Calculated properties

## PtZrS4 (P2/c, monoclinic)
PBE+D3(BJ) results
unit cell dimension a: 5.682 Å
b: 6.883 Å
length of lattice vector c: 6.161 Å
density: 5.716 g/cm^3
avg. NN distance rNN: 2.440 Å
interaxial angle β in the conventional cell: 91.61 deg